Computed values

amorphous HfO2 with 6.7 OH per nm², reaction [C6H6N]* + GaCl3 → Cl* + [C6H6N]GaCl2 at a full inhibitor layer of aniline (bound by aniline + OH* → C6H6N* + H2O; 4.2 per nm²), less one molecule per cell,, 1.19 nm² cell
functional: ωB97M-V//r2SCAN+rVV10
remark: not checked against measurements; in the adsorbed product the ligand only bridges to the surface; one patch of a glass that a learned potential made
reaction energy from the separated reactants to the adsorbed products: -1.12 eV

F-terminated TiN(111) (a full F monolayer on the sites of the next N layer), reaction MoOCl4 → MoCl4* + O* (in which further bonds part too), in-plane cell area 0.93 nm²
functional: optB88-vdW//r2SCAN+rVV10
remark: not checked against measurements; other bonds change too; the path was followed in a higher electronic state
ΔE$_{rxn}$ (separated reactants → adsorbed products, surface annealed): -2.13 eV

methyl-functionalized amorphous SiO$_2$ (model of SiOCH) with 2.8 Si-CH$_3$/nm² and 1.4 OH/nm², reaction O-H* + Ir(MeCp)(chd) → O-Ir(chd)* + MeCpH (Ir(MeCp)(chd) = (1,3-cyclohexadiene)(methylcyclopentadienyl)iridium), in-plane cell area 1.45 nm²
functional: optB88-vdW//r2SCAN+rVV10
remark: not checked against measurements; one patch of a glass that a learned potential made; the slab may have a lower form
reaction energy from the separated reactants to the adsorbed products: -0.39 eV
reaction energy from the separated reactants to the separated products: 1.03 eV
ΔE$_r$ for non-interacting reactants going to non-interacting products, with the surface annealed: 0.81 eV
ΔE$_{des}$ (gaseous product): 1.42 eV